Si2CN4 in Pc, Mg substituting for Si, 1 in 8; rVV10+SOC; total spin magnetic moment of the cell: 2 μB; maximum site-projected spin moment: 0.238 μB; highest atom-resolved orbital moment m_L in absolute value: 0.000 μB
AlInCdSe4 in I-4, tetragonal, Cl_Se, on 1 of 20 sublattice sites; DD-RSH-CAM (remark: doubtful); total spin magnetic moment of the cell: 1 μB
ScVO3 in Pnma, neutral O vacancy (site 2 of 2), 40-atom cell; GGA-PBEsol; total spin magnetic moment of the cell: 16 μB; maximum site-projected spin moment: 1.519 μB
ilmenite TiNiO3, Hf_Ni, on 1 of 8 sublattice sites; PBEsol+SOC (remark: not the ground state); total spin magnetic moment of the cell: 11.98 μB; maximum site-projected spin moment: 1.394 μB; highest atom-resolved orbital moment m_L in absolute value: 0.147 μB
Bi2Si3O9 in P6_3/m, hexagonal, Ir_Si, on 1 of 6 sublattice sites; r²SCAN; total spin magnetic moment of the cell: 1 μB; maximum site-projected spin moment: 0.428 μB
VMo2WTe8 in P3m1, trigonal, Va_Te^0 (site 4 of 8), 36-atom host supercell; rVV10; total spin magnetic moment of the cell: 4.92 μB; maximum site-projected spin moment: 1.006 μB
Y3AlC in Pm-3m, Hg substituting for Al, 1 in 8; LDA (remark: doubtful); total spin magnetic moment of the cell: 0.000 μB; maximum site-projected spin moment: 0.000 μB
VSe in Cmcm, orthorhombic, Mg_V, on 1 of 16 sublattice sites; GGA-PBEsol; total spin magnetic moment of the cell: 3 μB; maximum site-projected spin moment: 2.154 μB
NiBaO3 in P6_3mc, hexagonal, Na_Ni, on 1 of 6 sublattice sites; GGA-PBEsol; total spin magnetic moment of the cell: 3 μB; maximum site-projected spin moment: 0.364 μB
BiCuO2 in P-1, triclinic, Ni_Cu (site 2 of 2), on 1 of 6 sublattice sites; GAM; total spin magnetic moment of the cell: 1 μB; maximum site-projected spin moment: 0.889 μB
Fr2SiCl6 in Fm-3m, Se substituting for Cl, 1 in 24; GGA-PBEsol; total spin magnetic moment of the cell: 1 μB; maximum site-projected spin moment: 0.481 μB
Ba2SrNBi in P2/m, Sn substituting for Bi, 1 in 6; r²SCAN (remark: doubtful); total spin magnetic moment of the cell: 0.250 μB; maximum site-projected spin moment: 0.050 μB